DFT results

Y2SCl4 [C2/c]; r2SCAN meta-GGA; energy offset between the first and second valence bands: 0.00 eV
rhombohedral Hf₂Co₃Zn [R3̄m, rhombohedral]; r2SCAN meta-GGA; Hf 5d PDOS at E_F (states/eV/Hf atom): 0.86; Co 3d PDOS at E_F (states/eV/Co atom): 0.82; Zn 3d PDOS at E_F (states/eV/Zn atom): 0.023
triclinic CaMg₇Si₈O₂₄ [P1, triclinic]; r2SCAN meta-GGA; principal EFG component V_zz at the Ca site: -4.67 ×10²¹ V/m²; Ca quadrupolar asymmetry parameter η_Q: 0.81; unsigned quadrupole coupling constant (QCC) of Ca: 4.61 MHz; highest NQR transition frequency for Ca: 0.917 MHz
hexagonal Sr₂Pt₇Al₁₂ [P6̄, hexagonal]; r2SCAN meta-GGA; total DOS at the Fermi energy calculated with SOC: 0.34 per eV per atom
cubic MgCuSn [F4̄3m, cubic]; r2SCAN meta-GGA; ⟨V_Bader⟩(Mg): 6.5 Å3; ⟨V_Bader⟩(Cu): 21.5 Å3; ⟨V_Bader⟩(Sn): 30.9 Å3
monoclinic CaAg₈Zn₂ [C2/m, monoclinic]; r2SCAN meta-GGA; (ρλ)_max (worst transport axis): 19.1 ×10⁻¹⁶ Ω m²
trigonal K₃Li₂VF₈ [P3̄m1, trigonal]; r2SCAN+U; n-type DOS effective mass: 10 m0; conduction-band effective DOS at room temperature: 8.1e+20 cm⁻³; energy of the next same-spin conduction band above the lowest conduction band: 2.31 eV; energy of the opposite-spin conduction band minimum above the CBM: 1.25 eV; hole effective mass: 23 m0; effective hole mass for density of states calculations: 16 m0
hexagonal MgAu₂Ga₂ [P6₃/mmc, hexagonal]; r2SCAN meta-GGA; 5d-projected electron count per Au site in the occupied bands: 9.6; E_F-referenced center of mass of the occupied Au 5d partial DOS: -5.37 eV; 4s-projected electron count per Ga site in the occupied bands: 1.4; E_F-referenced center of mass of the occupied Ga 4s partial DOS: -6.12 eV; 4p-projected electron count per Ga site in the occupied bands: 2.3; E_F-referenced center of mass of the occupied Ga 4p partial DOS: -3.47 eV
monoclinic Ta₃Nb₄Au₂ [C2/m, monoclinic]; r2SCAN meta-GGA; average Ta Bader charge: 0.37 e; average Nb Bader charge: 0.47 e; average Au Bader charge: -1.49 e
rhombohedral Na₄NiCo₃O₈ [R3̄m, rhombohedral]; r2SCAN+U; atomic volume: 9.4 Å³ per atom
trigonal CaMgSnCl₆ [P3̄1c, trigonal]; r2SCAN+rVV10 shifted to the HSE06 gap; RI (long-wavelength limit): 1.88; optical dielectric constant: 3.53; refractive index n (λ = 589 nm): 1.93; long-wavelength birefringence: 0.021; birefringence at a wavelength of 589 nm: 0.021; ν_d: 22
tetragonal NdAg₂Ge₂ [I4/mmm, tetragonal]; r2SCAN meta-GGA; atomic volume: 20.3 Å³ per atom
orthorhombic ZrVRu [Imma, orthorhombic]; r2SCAN meta-GGA; second-order elastic constant C11: 244 GPa; second-order elastic constant C12: 129 GPa; second-order elastic constant C13: 182 GPa; second-order elastic constant C22: 346 GPa; second-order elastic constant C23: 140 GPa; second-order elastic constant C33: 276 GPa
Hf2AuZn16 [R3m]; r2SCAN meta-GGA; ħω_p: 3.97 eV; Fermi velocity v_F (rms): 6.49 ×10⁵ m/s; resistivity–mean free path product (ρλ): 21.1 ×10⁻¹⁶ Ω m²; minimum plasma energy ħω_p: 3.95 eV; max. plasma freq.: 4.02 eV; product of bulk resistivity and mean free path (ρ_0λ) along the optimal axis: 20.9 ×10⁻¹⁶ Ω m²
rhombohedral Li₄DyTm₃S₈ [R3̄m, rhombohedral]; r2SCAN meta-GGA; shortest Tm–S bond length: 2.69 angstrom; shortest Li–S bond length: 2.70 angstrom; shortest Dy–S bond length: 2.72 angstrom
orthorhombic Sr₃Ag₄In₄ [Immm, orthorhombic]; r2SCAN meta-GGA; bulk modulus B: 48 GPa
orthorhombic Sc₃HfSi₈ [Pmm2, orthorhombic]; r2SCAN meta-GGA; interband part of Im ε(ω) at a photon energy of 3 eV: 17; interband part of Im ε(ω) at a photon energy of 5 eV: 12
orthorhombic BaAg₂Al₅ [Immm, orthorhombic]; r2SCAN meta-GGA; real part of the dielectric constant at a wavelength of 633 nm: 1.9; imaginary part of the dielectric function at 633 nm: 36
monoclinic C₇H₁₆ClNO₄ [P2₁, monoclinic]; r2SCAN+rVV10; unsigned quadrupole coupling constant (QCC) of Cl: 5.84 MHz; highest NQR transition frequency for Cl: 3.23 MHz
rhombohedral Sc₄Ni₂Pd [R3̄m, rhombohedral]; r2SCAN meta-GGA; absorption cross section per particle volume (C_abs/V) for a small sphere immersed in water, 400 to 700 nm: 20 μm²/μm³; absorption cross section per particle volume (C_abs/V) for a small sphere immersed in water, 700 to 1350 nm: 7.6 μm²/μm³
monoclinic CmI₂Br [C2/m, monoclinic]; r2SCAN+rVV10; formation energy from the elements: -1.68 eV/atom
tetragonal Y₂RhAu₃Al₄ [P4̄m2, tetragonal]; r2SCAN meta-GGA; modulus of rigidity (G): 38.2 GPa; Young's modulus: 103 GPa; Poisson ratio (ν): 0.35; density: 8.61 g cm⁻³; bulk modulus of elasticity: 114 GPa; elastic anisotropy (universal index): 0.62
monoclinic YAgTe₂ [P2₁/c, monoclinic]; r2SCAN+rVV10; electron effective mass m_e* along the b direction: 0.58 m0; m_e* at 12° from c: 0.65 m0; m_e* at 12° from the (100) plane normal: 1.1 m0
rhombohedral SrMg₂Au₄Zn [R3̄m, rhombohedral]; r2SCAN meta-GGA; interband part of Im ε(ω) at a photon energy of 0.5 eV: 66; interband part of Im ε(ω) at a photon energy of 0.75 eV: 37; interband part of Im ε(ω) at a photon energy of 1 eV: 25; interband part of Im ε(ω) at a photon energy of 1.25 eV: 39; interband part of Im ε(ω) at a photon energy of 1.5 eV: 30; interband part of Im ε(ω) at a photon energy of 2 eV: 24
tetragonal La₂YAs₃ [I4/mmm, tetragonal]; r2SCAN+rVV10; 4p-projected electron count per As site in the occupied bands: 4.0; E_F-referenced center of mass of the occupied As 4p partial DOS: -1.78 eV
tetragonal FePd₁₄Al [P4/mmm, tetragonal]; r2SCAN meta-GGA; ⟨V_Bader⟩(Fe): 10.6 Å3; ⟨V_Bader⟩(Pd): 15.6 Å3; ⟨V_Bader⟩(Al): 6.6 Å3
monoclinic C₁₀H₄O₉Sr₂ [C2/c, monoclinic]; r2SCAN+rVV10; m_e*[001]: 1.6 m0
alpha-N [Pa3̄, cubic]; r2SCAN+rVV10; E_hull: 0.0 meV atom⁻¹; cohesion energy: 4.84 eV/atom; density: 1.13 g cm⁻³ [lab value: cohesive energy = 4.91 eV per atom (solid, atomization enthalpy at 0 K), density = 1.03 g/cm³ (cubic)]
Rb3Sr2NpO6 [C2/m]; r2SCAN meta-GGA; magnetization: 0.10 T
ThB12H12 [Cc]; r2SCAN meta-GGA; second-order elastic constant C46: 3.0 GPa
ZrTa(PO4)3 [R3c]; r2SCAN meta-GGA; m_h (∥ ab): 6.2 m0; hole effective mass along the c axis: 5.4 m0
monoclinic NaAg₂GaF₈ [C2/m, monoclinic]; r2SCAN meta-GGA; E_hull: 43 meV atom⁻¹; cohesion energy: 3.50 eV/atom; density: 4.63 g cm⁻³